{"formula": "OH-terminated amorphous HfO2 (6.7 OH nm⁻²)", "case": "reaction O-H* + Hf(NMe2)4 → O-Hf(NMe2)3* + HNMe2 (Hf(NMe2)4 = tetrakis(dimethylamido)hafnium) at a full inhibitor layer of butanoic acid (bound by nPrCOOH + OH* → C4H7O2* + H2O; 5.0 per nm²), less one molecule per cell,, slab cell with a surface area of 1.19 nm²", "xc": "rev-vdW-DF2//r2SCAN+rVV10", "remark": "not checked against measurements; a surface atom is drawn up, over an unknown barrier; one patch of a glass that a learned potential made", "energy of the adsorbed products relative to the separated reactants [eV]": -0.39, "overall energy change of reaction from isolated reactants to isolated products [eV]": -0.10}